At the PBEsol on r2SCAN+rVV10 geometries level, a freestanding ZrO$_2$ membrane with (101) faces and 6 cation layers, derived from the tetragonal P42/nmc polymorph (orientation given for a 3.6 × 3.6 × 5.2 Å bulk cell, uncapped, neodymium doping in the outermost cation plane, 2 Nd in place of Zr with 1 oxygen vacancy per 45 Å² cell) (remark: not checked against measurements) shows a solution energy (taking up hexagonal Nd2O3 and giving off monoclinic ZrO2) of -0.898 eV per Nd and a change on doping in the vacuum-level step (face near the dopants minus far face) of -0.28 eV.